Simulation summary

Formula, Case, Method, Remark, Energy of mixing from BiSbI6 and BiSbBr6 as such sheets [meV/atom]
BiSbIBr₅, 2D sheet, PET-OMAD-S+D3(BJ) (machine-learned potential), doubtful: the cell and its end members may not have kept one structure, 0.561